Compound; Symmetry; Method; Average DOS within approximately ±0.2 eV of the Fermi level [states/eV per atom]; Average Fermi velocity [10⁵ m/s]
ZrAuAl2; P4/mmm; MS-PBEl; 0.387; 6.355